First-principles data

Compound & Symmetry & Case & Theory & Mean atomic volume [Å^3/atom] \\
\hline
BiSb (bismuth antimonide) & F-43m & - & GGA-PBEsol & 43 \\
TiNiPr2O6 & Fm-3m & at 8 gigapascals & MACE-MPA-0 (machine-learned potential) & 12 \\